{"formula": "vulcanite CuTe", "case": "two-dimensional structure, 2 ML", "xc": "r2SCAN+D3(BJ)", "avg. NN distance r_NN [Å]": 2.584, "thickness t measured between outermost atomic centres [Å]": 10.86, "average interlayer distance d [Å]": 7.043}
{"formula": "AsNiP", "sg": "Pca21", "case": "neutral phosphorus vacancy, 24-atom cell, chemical potentials of the pure elements", "xc": "DFT-r2SCAN", "remark": "doubtful: it includes the strain energy of another functional's geometry", "formation energy E_f [eV]": 2.05}
{"formula": "1T-HfSe2", "case": "two-dimensional structure, 2 ML", "xc": "DFT (LDA)", "valence band maximum below the vacuum level [eV]": 5.55}
{"formula": "InN3ScY", "sg": "I4mm", "case": "neutral scandium vacancy, cell size N_atoms = 30", "xc": "r2SCAN+rVV10", "remark": "doubtful: the moment doesn't fit the electron count, so bands are partly filled on this k-mesh", "total magnetic moment per cell [μ_B]": 2.556, "largest local magnetic moment (spin contribution) [μ_B]": 0.340}